- cubic BiLi₃: r2SCAN+rVV10 modulus of elasticity in shear 25 GPa, Young's modulus 58 GPa
- IrRhGd₂B₄ (P2₁/m): r2SCAN+rVV10 modulus of elasticity in shear 106 GPa, Young's modulus 267 GPa
- Au₂Ta (Cmcm): r2SCAN+rVV10 modulus of elasticity in shear 72 GPa, Young's modulus 195 GPa
- Ba4Au3Sn20 (R3m): DFT-r2SCAN modulus of elasticity in shear 15 GPa, Young's modulus 40 GPa
- ReWV₃ (I4mm): DFT-r2SCAN modulus of elasticity in shear 98 GPa, Young's modulus 262 GPa
- YTlTe₂ (R3̄m): r2SCAN+rVV10 modulus of elasticity in shear 22 GPa, Young's modulus 55 GPa
- KCdAs (Pbca): DFT-r2SCAN modulus of elasticity in shear 13 GPa, Young's modulus 32 GPa
- Sb3AsO6 (P-1): r2SCAN+rVV10 modulus of elasticity in shear 14 GPa, Young's modulus 34 GPa
- Yb2OsH6 (Fm-3m): DFT-r2SCAN modulus of elasticity in shear 45 GPa, Young's modulus 111 GPa
- BiTl (Pmma): r2SCAN+rVV10 modulus of elasticity in shear 12 GPa, Young's modulus 32 GPa
- NbTi₃Hf₂N₆ (C2/m): DFT-r2SCAN modulus of elasticity in shear 164 GPa, Young's modulus 413 GPa
- PbLa4Si3O13 (P63): DFT-r2SCAN modulus of elasticity in shear 53 GPa, Young's modulus 140 GPa
- LiGa2Al4SnAs7 (R3m): DFT-r2SCAN modulus of elasticity in shear 32 GPa, Young's modulus 80 GPa
- V₂SiTe₄ (P1̄): r2SCAN+rVV10 modulus of elasticity in shear 25 GPa, Young's modulus 60 GPa
- Fe₄PbSr₆O₁₀Cl₆ (P4̄m2): r2SCAN+U modulus of elasticity in shear 19 GPa, Young's modulus 50 GPa
- MoO3 (P31m): r2SCAN+rVV10 modulus of elasticity in shear 41 GPa, Young's modulus 109 GPa
- CaPdO3 (Cmcm): DFT-r2SCAN modulus of elasticity in shear 83 GPa, Young's modulus 211 GPa
- vacancy-ordered double perovskite Cs₂TeBr₆: r2SCAN+rVV10 modulus of elasticity in shear 9 GPa, Young's modulus 22 GPa
- Tl2Pb2O3 (I213): DFT-r2SCAN modulus of elasticity in shear 3 GPa, Young's modulus 7 GPa
- Ni₄MnHo₃Sb₄ (P4̄3m): DFT-r2SCAN modulus of elasticity in shear 58 GPa, Young's modulus 145 GPa
- Ti₄GeB₂N₂ (P6̄m2): DFT-r2SCAN modulus of elasticity in shear 148 GPa, Young's modulus 362 GPa
- Ra₆TmAcB₆O₁₈ (R3̄): DFT-r2SCAN modulus of elasticity in shear 31 GPa, Young's modulus 79 GPa
- AlInCs₂Se₄ (C2/c): DFT-r2SCAN modulus of elasticity in shear 12 GPa, Young's modulus 30 GPa
- ReNiAgCaO₆ (P2₁): r2SCAN+U modulus of elasticity in shear 62 GPa, Young's modulus 164 GPa